At the HISS level, C$_{10}$H$_{12}$As$_{2}$O$_{8}$S$_{2}$ (P$\bar{1}$) shows an average electron effective mass of 1.28 m_e.
At the DFT (PBEsol) level, CdSnP$_{2}$ chalcopyrite (+1% equibiaxial strain in (100)) shows an average electron effective mass of 0.03 m_e. As measured, unstrained CdSnP2 (I-42d) has an electron mass of 0.035 m_e (density-of-states).
According to r2SCAN meta-GGA, Ca$_{2}$CdPBi (Cmc2$_{1}$) has an average electron effective mass of 0.38 m_e.
According to DFT (PBEsol), KTlZn$_{2}$As$_{2}$ (potassium thallium zinc arsenide) (P$\bar{3}$m1) (keeping the KTlZn$_{2}$P$_{2}$ lattice) (remark: doubtful: the gap is so narrow that the bands may be inverted) has an average electron effective mass of 0.28 m_e.